gas-phase dissociative ionization e⁻ + TaCl5(NCMe) → TaCl5 + MeCN⁺ + 2 e⁻, NCMe: acetonitrile
functional: PBE0-D3(BJ)//ωB97X-D3(BJ)
remark: not checked against measurements
thermochemical threshold energy at 0 K: 12.64 eV

amorphous SiO2 slab terminated with OH at an areal density of 4.1 nm⁻², etch step (*O)SiF3 + NH3(g) → *OH + SiF3(NH2)(g) (NH3 breaking the last Si-O back bond; once the site has reacted with 2 HF), scission of the 1.60 Å bond at the Si with starting bonds Si-F 1.56, 1.57, 1.57 Å and Si-O 1.60 Å, in-plane cell area 1.45 nm²
functional: r2SCAN+rVV10
remark: this method missed its lab check on barriers; a higher saddle may lie on the way; one patch of a glass that a learned potential made; one site of one small amorphous model; the surface is metastable, as it has a lower form
activation barrier (from the adsorbed state): 1.72 eV
transition-state energy (relative to the separated reactants): 0.76 eV
reverse barrier (from the adsorbed products): 0.73 eV

the gas-phase protolysis Ir(EtCp)(chd) + N2H4 → Ir(NH2NH)(chd) + EtCpH, EtCpH: 1-ethylcyclopentadiene, chd: 1,3-cyclohexadiene
functional: ωB97M-V//ωB97X-D3(BJ)
Eckart tunneling factor at the highest transition state (100 °C): 1
Eckart tunneling factor at the highest transition state (200 °C): 1
Eckart tunneling factor at the highest transition state (300 °C): 1
Eckart tunneling factor at the highest transition state (400 °C): 1

amorphous HfO2 surface with OH at an areal density of 6.7 nm⁻², C atom (in CH3O3S; bonded to 3 H and S) of reacted MeSO3H (split into CH3O3S (on Hf) and H (on O)), surface coverage 0.84 nm⁻²
functional: r2SCAN ΔSCF on r2SCAN+rVV10 geometries
remark: its lab check passed, but had no case like this; one small patch, and a learned potential made the glass; other products may be lower
core-level C 1s binding energy (from the vacuum level of the adsorbate-free surface, calibrated to one measured line): 290.39 eV

reactant complex (RC) for the ligand-exchange reaction GaF3 + AlH(CH3)2 → GaHF2 + Al(CH3)2F in the gas phase, spin singlet
functional: PBE0-D3(BJ)//ωB97X-D3(BJ)
remark: not checked against measurements
enthalpy at 298 K relative to the separated reactants: -189.9 kJ/mol

rutile TiO2 with 2 Y for Ti and 1 W for Ti in 8 formula units, lowest arrangement found, stress-free, space group Imm2, the ideal rutile cell's axes a ≤ b
functional: PBEsol on r2SCAN+rVV10 geometries
remark: this method missed its lab check
optical permittivity along a: 5.37
optical permittivity along b: 5.37
optical permittivity along c: 5.96

dissociative electron capture by gaseous RuH2F to give RuH2⁻ and atomic fluorine
functional: ωB97M-V//ωB97X-D3(BJ)
remark: not checked against measurements; a species has a lower, rearranged form
thermochemical threshold energy at 0 K: 3.14 eV

amorphous Ga-Zn oxide (Ga:Zn = 5:1), O atom (bonded to 2 Ga and 1 Zn; 2.60 Å from the defect) at an O vacancy holding one H (charge -1; as H on metal; the missing O was bonded to 3 Ga; nearest metals Ga at 1.5 Å, Ga at 1.7 Å, Ga at 2.1 Å, Ga at 3.2 Å and Ga at 3.4 Å)
functional: DFT (r2SCAN)
remark: not checked against measurements; a learned potential made the glass; metals trap two of the electrons, and in HSE06 such forms are almost never as stable as charge +1; without the cell's charged background, about 0.2 eV higher per unit of positive charge; with the core hole its sign may differ
initial-state O 1s binding-energy shift (relative to its element's mean in the defect-free film): -0.55 eV
initial-state O 1s binding-energy shift (relative to the same atom without the defect): -0.38 eV